Calculated properties

| Crystal | Symmetry | System | Functional | Remark | Density of states within about 0.2 eV of the Fermi energy [states/eV per atom] |
|---|---|---|---|---|---|
| FeSi-type CrSi | - | (001) face, 11.4 Å film | r²SCAN | doubtful | 0.946 |
| L10 AuCu | - | (110) face, 8.0 Å film | r²SCAN | - | 0.271 |
| TaMoCN | P3m1, #156 | (11-20) face, 4.4 Å film | PBEsol | - | 0.437 |
| WGeSi | I4mm | (100) surface, 6.5 Å film | PBEsol | - | 0.731 |
| LaNi2Ge2 | I4/mmm, #139 | (100) face, 6.2 Å film | PBEsol | - | 0.703 |
| FeCoSi4 | R-3m, #166 | - | PBE | - | 0.599 |
| NaAlSi | - | (100) film, about 8 Å thick, with Sn for the outermost Al | LDA | doubtful | 0.159 |
| Ag2CuSn | P2_1/m, #11 | (010) face, 4.5 Å film | PBEsol | - | 0.433 |